DFT results

Q: What does WC give for the CdPb2SSe2(110) surface (I4mm) (11.9 Å film)?
A: The ionization energy is 4.5 eV.

Task: estimate the PBEsol result for a Co-on-Ni substitution (CoNi) (next to 1 Ge, 3 Ni, 6 Ru and 4 Si) in Ge2Ni5Ru2Si2 (P3m1) (1 in 15).
Answer: density of states within about 0.4 eV of the Fermi level 0.636 states/eV per atom